Task: estimate the PET-OMat-S (machine-learned potential) result for Cd3SSeTe [Imm2] (on the lattice of Hg3SSeTe) (remark: without LO-TO splitting).
Answer: highest-frequency Γ mode without LO–TO splitting 223 cm-1

Q: What does DFT-LDA give for SnTiGe2Te2 [P4mm] (-1.2% uniaxial strain along [001]) (remark: without LO-TO splitting)?
A: The highest-frequency Γ mode without LO–TO splitting is 220 cm-1.